Calculated properties

Ti6CN5 (space group P2/m), -3% uniaxial strain along [010]
functional: GFN1-xTB (tight binding)
strain energy per atom: 7.621 meV atom⁻¹
uniaxial normal stress (compression negative): -9.366 GPa

In2AsSb (space group R3m), +2% uniaxial strain along [1-100]
functional: MACE-MPA-0 (machine-learned potential)
strain energy per atom: 2.047 meV atom⁻¹
uniaxial normal stress (compression negative): 1.002 GPa

Ga2AsCl (space group Pmn21), +2% biaxial strain in the (001) plane
functional: PET-MAD-S 1.6 (machine-learned potential)
strain energy per atom: 2.611 meV atom⁻¹
average in-plane normal stress (+ tensile, − compressive): 0.755 GPa

SnSi2O6 (space group C2), +2% uniaxial strain along [001]
functional: rigid-ion Morse (force field)
remark: doubtful: it relaxed to a cell whose proportions differ from the given one's by over 8%
strain energy per atom: 0.928 meV atom⁻¹
uniaxial normal stress (compression negative): 0.995 GPa